First-principles data

compound  space group  system  functional  result  experiment
Au$_2$CuIn  P4/mmm  -  PBEsol  V/N 16.7 Å^3/atom  -
HfOSe  P4/nmm  -0.75% biaxial strain in the (110) plane  HSE06  unit cell dimension a 3.607 Å; unit cell dimension c 6.590 Å; ρ 10.59 g cm⁻³; average nearest-neighbor distance 2.388 Å; minimum first-shell coordination distance d$_{min}$ of Se 2.815 Å; longest center-to-vertex distance in the Se coordination polyhedron 3.087 Å  -
COSe  R3m  -  r2SCAN+D3(BJ)  compression modulus 7 GPa  -
Hf4ZrN4  I4/m  -1% biaxial strain in the (001) plane  PBEsol  V/N 12.6 Å^3/atom  -
TiNbSe$_2$Te$_2$  P3m1  on the lattice of HfNbSe2Te2  BEEF-vdW  DOS within ~0.2 eV of E$_F$ 0.653 states/eV per atom  -
Y$_3$RuSn$_3$Ge$_2$  P-62m  +1.5% uniaxial strain along [1-100]  r2SCAN  avg. transverse strain ε$_T$ -0.901 %  -
V$_3$FeAl$_2$C$_2$  P3m1  -2% biaxial strain in the (0001) plane  r2SCAN  V/N 11.3 Å^3/atom  -
PdSe$_2$  P2$_1$/c  -2% biaxial strain in the (010) plane  rVV10  unit cell dimension a 4.169 Å; b 5.965 Å; unit cell dimension c 5.921 Å; ρ 6.623 g cm⁻³; average nearest-neighbor distance 2.467 Å; minimum first-shell coordination distance d$_{min}$ of Pd 2.494 Å  unstrained PdSe2 (distorted pyrite-type orthorhombic, Pbca): density = 6.77 g/cm³
Cu$_6$Si$_2$O$_7$  C2/m  -  r2SCAN  formation energy per atom -1.33 eV per atom  -
BeCu$_2$PbS$_4$  I-42m  -  SevenNet-0 (machine-learned potential)  elastic modulus C$_{44}$ 25.46 GPa; Poisson's ratio (Voigt–Reuss–Hill average) 0.387; polycrystalline P-wave velocity 4.469 km/s; speed of sound (shear waves, polycrystal) 1.922 km/s; θ$_D$^el 240.6 K  -
Na2Bi2O2SSe  P4mm  -  rev-vdW-DF2  harmonic mean of the directional hole effective masses 0.752 m0  -
MgSc2Rh  P4/mmm  -  mBEEF  V/N 20.0 Å^3/atom  -
C$_6$H$_3$Cl$_3$  C2/c  -  r2SCAN+D3(BJ)  average electron effective mass 3.76 m0  -
CaPbP$_2$O$_8$  C2/c  on the lattice of CaGeP2O8  HSE06  calculated direct band gap 4.067 eV; median photon energy hν for optical transitions 11.83 eV  -
FeInO4  I41md  -  CHGNet 0.3.0 (machine-learned potential)  minimum optical phonon frequency ω$_{min}$ at the Γ point (imaginary modes negative) 32.36 cm⁻¹  -
Ti6O  P-31m  -1.2% biaxial strain in the (11-20) plane  PET-MAD-S 1.6 (machine-learned potential)  strain energy per atom 2.954 meV atom⁻¹; average of the two in-plane principal stresses (tension taken as positive) -2.562 GPa  -